First-principles data

Calculations on SrMg11Rh [C2/m] with r2SCAN yield a volume of 23 Å³/atom.
With r2SCAN+rVV10, we obtain for LiSrScCl6 [P-31c] a nearest neighbours (Sc–Cl) of 2.49 Å, a nearest neighbours (Li–Cl) of 2.54 Å and a nearest neighbours (Sr–Cl) of 2.89 Å.
With r2SCAN+rVV10, we obtain for In2SnBi [P4mm] a volume of 28 Å³/atom.
With r2SCAN, we obtain for ordered MgIn3.75Ga0.25 [P4/mmm] a shear modulus of 9.8 GPa, a Young's modulus of 27.3 GPa, a Poisson ratio of 0.40, a density of 6.45 g/cm³, a hydrostatic bulk modulus of 45.2 GPa and a universal anisotropy index of 0.00.